First-principles data

Within HSE06 on r²SCAN geometries, InAs (F-43m) with Y on 6.25% of the In sites (1.1×10²¹ cm⁻³) (periodic array of neutral dopants, at the undoped r2SCAN+rVV10 lattice, no spin-orbit coupling) (remark: not checked against measurements) is found to have a number of free carriers per dopant in the host's bands of 0.00, a calculated band gap of the undoped host of 0.377 eV and a calculated gap between the doped cell's filled and empty bands (at the sampled k-points) of 0.715 eV.
an interstitial nitrogen impurity at a Σ5 [001](210) symmetric tilt boundary in NiAl (CsCl structure) (GB solute coverage = 1.36 atoms nm⁻²) was studied in RPBE (remark: not checked against measurements), where its segregation energy from the same sort of site in bulk NiAl (negative if bound) (most stable site) equals -1.63 eV.